Experimentally, undoped MgSiO3 (enstatite, Pbca) has a band gap of 8.8 eV (300 K, normal-incidence specular reflectance). When Au$_{Si}$ in akimotoite (MgSiO$_{3}$) (dopant: Au, 25%) is calculated with MVS, the calculated widest gap near the Fermi level is 2.665 eV and the calculated gap between filled and empty levels is 0.985 eV.
We ran DFT (PBEsol) on Ba$_{Nb}$ in cubic Nb (Im$\bar{3}$m) (dopant: Ba, 12.5%) and found that its density of states within about 0.4 eV of the Fermi level is 1.217 states/eV per atom.
When a tetragonal Ag$_{5}$F$_{4}$Br(100) slab (I4/m) (7.8 Å thick film) is calculated with BEEF-vdW (remark: doubtful: the cells may differ in a second way, such as a distortion that only some of them made, so their differences needn't come from the stated change), the calculated smallest direct gap is 0.918 eV.
When As substituting for Sb in Hf6GaSb2 (P-62m) (1 in 6) is calculated with DFT (PBEsol), the density of states within about 0.4 eV of the Fermi level is 0.389 states/eV per atom.